amorphous Si10Al7Te83 oxide by r²SCAN+rVV10 (remark: a learned potential made the glass) => phonon heat capacity C_v(100 K) in the harmonic approximation 0.189 J/g·K, phonon heat capacity C_v(150 K) in the harmonic approximation 0.264 J/g·K, phonon heat capacity C_v(200 K) in the harmonic approximation 0.320 J/g·K, phonon heat capacity C_v(250 K) in the harmonic approximation 0.363 J/g·K, phonon heat capacity C_v(300 K) in the harmonic approximation 0.395 J/g·K, phonon heat capacity C_v(400 K) in the harmonic approximation 0.437 J/g·K